Simulation summary

Task: estimate the r²SCAN result for GaZn3Ir2Ca2 (Cm, no. 8).
Answer: worst-axis ρ0λ 41.7 ×10⁻¹⁶ Ω m²

Task: estimate the r2SCAN+rVV10 result for C20H17NO8S2 (P1).
Answer: VB1–VB2 splitting 0.03 eV

Task: estimate the r²SCAN result for CuTi10Sb5 (I422, no. 97).
Answer: worst-axis ρ0λ 48.1 ×10⁻¹⁶ Ω m²

Q: What does r²SCAN give for In3Y2Sr (P4/mmm, no. 123)?
A: The average QTAIM atomic volume of Sr is 21.4 Å³, the average QTAIM atomic volume of Y is 18.7 Å³ and the average QTAIM atomic volume of In is 37.6 Å³.

Task: estimate the r²SCAN result for LaPt2Al2 (I4/mmm).
Answer: formation energy per atom -1.2 eV/atom

Task: estimate the r2SCAN+rVV10 result for C9H14N4O (P-1).
Answer: Vzz(O) 17.4 ×10²¹ V/m², EFG asymmetry parameter η at the O site 0.36, magnitude of the O quadrupole coupling constant 10.8 MHz and frequency of the uppermost O NQR line 3.15 MHz

Q: What does r²SCAN give for Am2ThO6 (P-3m1, no. 164)?
A: The plasma frequency ωp is 1.85 eV, the Fermi-surface rms average of vF is 1.75 ×10⁵ m/s, the product of resistivity and mean free path is 26.3 ×10⁻¹⁶ Ω m², the minimum plasma frequency is 0.49 eV, the maximum Drude plasma frequency is 2.24 eV and the ρ0λ along the best axis is 18.2 ×10⁻¹⁶ Ω m².

Task: estimate the r2SCAN+rVV10 result for AlKRb2As2 (Ibam, no. 72).
Answer: linear pressure coefficient of Eg 189 meV/GPa, calculated band gap volume deformation potential -3.57 eV, calculated direct band gap deformation potential ∂Eg,dir/∂ln V -3.57 eV and K 18.9 GPa

Q: What does r²SCAN give for Cu2PdGe (Fmmm)?
A: The magnitude of the Ge quadrupole coupling constant is 14.0 MHz and the frequency of the uppermost Ge NQR line is 2.20 MHz.

Task: estimate the r²SCAN result for AlPtNiZr (F-43m, no. 216).
Answer: interband contribution to ε2 at 0.5 eV 55, interband contribution to ε2 at 0.75 eV 49, interband contribution to ε2 at 1 eV 23, interband contribution to ε2 at 1.25 eV 12, interband contribution to ε2 at 1.5 eV 8.1 and interband contribution to ε2 at 2 eV 15

Q: What does r²SCAN give for Nb4Ta5Zr (P4/mmm, no. 123)?
A: The σ_abs/V for a small spherical nanoparticle in water at λ = 400–700 nm is 17 μm²/μm³ and the σ_abs/V for a small spherical nanoparticle in water at λ = 700–1350 nm is 3.8 μm²/μm³.

Q: What does r²SCAN give for HgPbF6 (R-3, no. 148)?
A: The hole eff. mass (ab plane) is 2.9 mₑ and the effective mass of holes in the c direction is 1.6 mₑ.

Q: What does r2SCAN+rVV10 give for PuBiTl2Se4 (P2/m, no. 10)?
A: The largest sphere-integrated spin magnetic moment is 4.83 μB.

Task: estimate the r2SCAN+rVV10 result for C4H8Br2CuN2O4 (C2/c, no. 15).
Answer: hole effective mass at 6° from the c axis 7.3 mₑ, mh* (6° from a*) 15 mₑ and b-axis hole effective mass 15 mₑ

Task: estimate the r²SCAN result for PaBa3F10 (Cmcm, no. 63).
Answer: Pa local moment 0.79 μB

Q: What does r²SCAN give for TcPb2F8 (C2/m, no. 12)?
A: The abs(m_spin) on Tc (SOC) is 1.70 μB.

Task: estimate the r²SCAN result for ordered Sr0.5Ca1.5Ga (Pmc21, no. 26).
Answer: average Sr Bader charge 1.20 e, average Ca Bader charge 1.24 e and average Ga Bader charge -2.46 e

Task: estimate the r²SCAN result for CuAsTe (C2/m, no. 12).
Answer: CIELAB lightness 74, a* (CIELAB colour) 1, b* 5 and C* 5

Task: estimate the r²SCAN result for Ir2RuSc3 (P-3m1, no. 164).
Answer: Sc-3d N(EF) per eV per Sc atom 0.32, Ru-4d N(EF) per eV per Ru atom 0.31 and Ir-5d N(EF) per eV per Ir atom 0.17

Task: estimate the r²SCAN result for TiRuPtGa (I-4m2).
Answer: interband contribution to ε2 at 0.5 eV 2.3, interband contribution to ε2 at 0.75 eV 4.5, interband contribution to ε2 at 1 eV 9.8, interband contribution to ε2 at 1.25 eV 15, interband contribution to ε2 at 1.5 eV 16 and interband contribution to ε2 at 2 eV 24

Q: What does r²SCAN give for In3Rh2Ba4 (C2/m, no. 12)?
A: The dNN(Rh–In) is 2.75 Å and the dNN(Ba–Rh) is 3.03 Å.

Task: estimate the r²SCAN result for CaB2O2(OH)4 (C2/c).
Answer: elastic modulus c44 63.0 GPa, elastic modulus c55 20.6 GPa, elastic modulus c66 44.6 GPa, elastic modulus c15 -12.6 GPa, elastic modulus c25 -8.0 GPa and elastic modulus c35 11.1 GPa

Q: What does r2SCAN+U give for Na2Ni(SeO4)2·2H2O (P-1, no. 2)?
A: The mean-field ordering temperature is 3.9 K, the Curie-Weiss temperature θCW is -4.0 K, the spin wave (SW) bandwidth WSW is 1.1 meV, the maximum spin wave speed c_max is 0.83 km/s and the magnon velocity (minimum) is 0.04 km/s.

Q: What does r²SCAN give for Cu3Au8Al2 (C2/m)?
A: The average QTAIM atomic volume of Cu is 12.3 Å³, the average QTAIM atomic volume of Au is 21.0 Å³ and the average QTAIM atomic volume of Al is 6.1 Å³.